DFT results

According to PBEsol, TiMo6Ga intermetallic [Amm2, #38] has an E_form of -0.07 eV per atom.

According to PET-OMat-S (machine-learned potential), TiHf2S4Se2 [P-3m1, #164] (remark: doubtful: it includes the strain energy of another functional's geometry) has an E_form of -1.37 eV per atom.

At the PBEsol level, ordered ZnS0.5Se0.5 [I-42d, #122] shows an E_form of -0.74 eV per atom.

At the r²SCAN+SOC level, Sr2AuIn3 intermetallic [Cm, #8] shows an E_form of -0.67 eV per atom.

According to r²SCAN, Al2Ge2O7 [C2/m, #12] has an E_form of -2.38 eV per atom.

At the PBEsol level, TaSiAs [P4/nmm, #129] shows an E_form of -0.59 eV per atom.

At the optB88-vdW level, ZrTaMo2 intermetallic [Fm-3m, #225] shows an E_form of -0.08 eV per atom.

At the r²SCAN level, Ga3AlN3P [R3m, #160] shows an E_form of -0.60 eV per atom.